First-principles data

r²SCAN+rVV10 run on α-cristobalite SiO2(101) with 4.9 NH2 per nm², etch step (*O)3Si(NH2) + HF(g) + H2O(g) → (*O)3SiF + H2O(g) + NH3(g) (HF replacing NH2, with H2O as the proton's relay), A_cell = 1.63 nm² (remark: the surface is metastable, as it has a lower form) finished: length of the newly formed Si–F bond in the product = 1.58 Å